First-principles data

crystal, space group, theory, result
Ga6InP7, R3m, PET-OMAD-S (machine-learned potential), minimum optical phonon frequency ω_min at the Γ point (imaginary modes negative) 36.87 1/cm; average lattice thermal conductivity at 300 K 37.44 W/mK; lattice thermal conductivity perpendicular to the c axis at 300 K 43.29 W/mK; c-axis phonon thermal conductivity κph at T = 300 K 25.74 W/mK; directionally averaged lattice thermal conductivity at 300 K without isotope scattering 39.63 W/mK
WZ InP, -, AM05, minimum optical phonon frequency ω_min at the Γ point (imaginary modes negative) 54.25 1/cm
H2HfSe, R-3m, HSE06+D3, minimum optical phonon frequency ω_min at the Γ point (imaginary modes negative) 44.17 1/cm
AgC2N3, Cmcm, r2SCAN+D3(BJ), minimum optical phonon frequency ω_min at the Γ point (imaginary modes negative) 13.38 1/cm